Computed values

When O substituting for one Mo atom at a depth of 1.1 Å in Si-terminated tetragonal MoSi₂(112) (O relaxes off the site) is calculated with rev-vdW-DF2 (remark: this method missed its lab check on pure metals; metastable, as the impurity lies over 1 eV lower away from the site), the substitution energy of O for Mo (O referenced to gas-phase H₂O minus H₂, Mo to solid Mo) is 2.61 eV and the solute segregation energy (zero at the corresponding site 5.0 Å deep, negative where this site is more stable) is -1.03 eV.
We ran r2SCAN+rVV10 on rescaled rev-vdW-DF2 geometries on F_Ir in Ir(111) (site depth 4.4 Å) (remark: the same calculation in rev-vdW-DF2 missed its lab check on pure metals) and found that its formation energy of substitutional F on the Ir site relative to HF(g) − 1/2 H₂(g) and Ir(s) is 4.63 eV.
When Al in place of one Si atom 5.4 Å below the Si-terminated C49-TiSi2(021) surface (axes a < c < b) is calculated with RPBE on rescaled rev-vdW-DF2 geometries (remark: the same calculation in rev-vdW-DF2 missed its lab check on pure metals; the real surface would probably be partly covered by its own adatoms), the E_sub (Al replacing Si, solid Al and Si as references) is 0.31 eV.
When Cl_Mo in Mo(100) (site depth 4.6 Å) is calculated with BEEF-vdW on rescaled rev-vdW-DF2 geometries (remark: the same calculation in rev-vdW-DF2 missed its lab check on pure metals), the formation energy of substitutional Cl on the Mo site relative to HCl(g) − 1/2 H₂(g) and Mo(s) is 4.38 eV.
We ran r2SCAN+rVV10 on rescaled rev-vdW-DF2 geometries on one ruthenium atom incorporated on the nickel sublattice of NiSi at 3.3 Å below the Ni/Si-terminated (010) face (axes b < a < c) (remark: the same calculation in rev-vdW-DF2 missed its lab check on pure metals) and found that its formation energy of substitutional Ru on the Ni site, referenced to solid Ru and ferromagnetic solid Ni is 0.04 eV and its solute segregation energy (zero at the corresponding site 5.0 Å deep, negative where this site is more stable) is -0.02 eV.
When F substituting for one Si atom at a depth of 1.9 Å in Si-terminated TaSi₂(10-12) (F relaxes off the site) is calculated with rev-vdW-DF2 (remark: this method missed its lab check on pure metals), the formation energy of substitutional F on the Si site relative to HF(g) − 1/2 H₂(g) and Si(s) is 1.56 eV and the solute segregation energy (zero at the corresponding site 4.2 Å deep, negative where this site is more stable) is -1.39 eV.
We ran rev-vdW-DF2 on the δ-Ni₂Si(100) slab in which one Ni atom 0.7 Å below the Ni-terminated surface is replaced by Ga (axes b < a < c, Ga relaxes off the site) (remark: this method missed its lab check on pure metals; the clean slab may be magnetic) and found that its reaction energy for substituting Ga for Ni, consuming GaH₃(g) and releasing 3/2 H₂(g) and ferromagnetic Ni(s) is -1.53 eV.
When Zn in place of one Rh atom in the top plane of the Rh(111) surface is calculated with BEEF-vdW on rescaled rev-vdW-DF2 geometries (remark: the same calculation in rev-vdW-DF2 missed its lab check on pure metals), the E_sub (Zn replacing Rh, solid Zn and Rh as references) is -1.01 eV and the solute segregation energy (zero at the corresponding site 4.3 Å deep, negative where this site is more stable) is -0.68 eV.
We ran BEEF-vdW on rescaled rev-vdW-DF2 geometries on C in place of one Ru atom 0.7 Å below the Ru(10-10) surface (C relaxes off the site) (remark: the same calculation in rev-vdW-DF2 missed its lab check on pure metals) and found that its ΔE_f(C_Ru) vs. CH₄(g) − 2 H₂(g) and solid Ru is 2.91 eV and its solute segregation energy (zero at the corresponding site 4.6 Å deep, negative where this site is more stable) is -1.65 eV.
When the CoSi(100) slab with one C atom substituted at the Si site 4.4 Å below its Co/Si-terminated surface is calculated with BEEF-vdW on rescaled rev-vdW-DF2 geometries (remark: the same calculation in rev-vdW-DF2 missed its lab check on pure metals; the clean slab may be magnetic), the ΔE_f(C_Si) vs. CH₄(g) − 2 H₂(g) and solid Si is 5.01 eV.
When N_Cu in Cu(100) (site depth 1.8 Å) (N relaxes off the site) is calculated with RPBE on rescaled rev-vdW-DF2 geometries (remark: the same calculation in rev-vdW-DF2 missed its lab check on pure metals), the substitutional impurity formation energy (μ_N set by gaseous NH₃ minus 3/2 H₂, μ_Cu by bulk solid Cu) is 2.41 eV and the solute segregation energy (zero at the corresponding site 5.4 Å deep, negative where this site is more stable) is -1.35 eV.
When Al substituting for one Ir atom at a depth of 0.8 Å in Si-terminated IrSi(011) (axes b < a < c) is calculated with RPBE on rescaled rev-vdW-DF2 geometries (remark: the same calculation in rev-vdW-DF2 missed its lab check on pure metals), the E_sub (Al replacing Ir, solid Al and Ir as references) is 0.22 eV.
When Cu_Al in RuAl(110) (top surface layer, Al/Ru-terminated) is calculated with BEEF-vdW on rescaled rev-vdW-DF2 geometries (remark: the same calculation in rev-vdW-DF2 missed its lab check on pure metals), the E_sub (Cu replacing Al, solid Cu and Al as references) is 1.92 eV and the solute segregation energy (zero at the corresponding site 4.2 Å deep, negative where this site is more stable) is -0.31 eV.